- OH-terminated amorphous Al$_{2}$O$_{3}$ (7.2 OH nm⁻²), full inhibitor layer of pyridine (bound by pyridine → pyridine*), 1.11 nm² cell, 0.9 molecules per nm²: transition-state theory on ωB97M-V//r2SCAN+rVV10 (remark: r2SCAN+rVV10 missed its lab check on layers' densities and losses; one more molecule would fit; one patch of a glass that a learned potential made; the slab has a lower form) log10 of the rate coefficient for molecular desorption in s⁻¹ at 150 °C 1.1, log10 of the rate coefficient for molecular desorption in s⁻¹ at 250 °C 4.2, log10 of the rate coefficient for molecular desorption in s⁻¹ at 350 °C 6.3, log10 of the rate coefficient for molecular desorption in s⁻¹ at 450 °C 7.7
- single Mo adatom at a close-packed step on Mo(110) with Ti in every other edge site: r2SCAN+rVV10 (remark: this method missed its lab check on metal adatoms; the adatom is metastable, as it's lower once it enters or rearranges the surface; the program warned about an electronic state; the slab's magnetism may be an artefact; the added element's arrangement is assumed) E$_{ads}$(step foot) relative to the gas-phase atom (negative = exothermic) -5.558 eV
- β-Si$_{3}$N$_{4}$(0001) (6.0 NH$_{2}$/nm², 6.0 NH/nm²), Cl atom (in AlCl2H5HfN3; bonded to Al; accepting 2 H bonds from N) of the adsorbed product of the step Hf-N-H* + AlCl3 → Hf-N-AlCl2* + HCl (earlier: HfCl4 binds at N-H and loses Cl as HCl, then NH3 replaces the grafted group's Cl with NH2, releasing HCl (three times)), coverage 0.67 per nm²: r2SCAN ΔSCF on r2SCAN+rVV10 geometries (remark: not checked against measurements; the product may have lower forms) Cl 2p3/2 core-level shift (CLS) from the line of Cl bound to Al in gas-phase AlCl$_{3}$ -3.75 eV, initial-state contribution to the Cl 2p3/2 core-level shift relative to Cl bonded to Al in gas-phase AlCl$_{3}$ -2.51 eV, Cl 2p3/2 core-level shift minus its initial-state part, relative to Cl bonded to Al in gas-phase AlCl$_{3}$ -1.24 eV
- polar orthorhombic (Pca21) HfO2 with Gd on 6.25% of the cation sites and compensating vacancies on 1.56% of the O sites, (111) film at 0% biaxial strain, one quasi-random Hf30Gd2O63 cell, single domain, axis 1 the long one and 3 along the polarization as counted from fluorite: PBEsol (remark: not checked against measurements) e33 piezoelectric coefficient -1.27 C/m², e31 piezoelectric coefficient -1.34 C/m², e32 piezoelectric coefficient -1.36 C/m², e15 piezoelectric coefficient -0.19 C/m², e24 piezoelectric coefficient 0.66 C/m²